Computed values

β-CsSiH3 by r²SCAN+rVV10 -> calculated direct gap E_g^dir 2.31 eV
Li2Ag2Al [R-3m] by r2SCAN -> heat of formation -0.20 eV atom⁻¹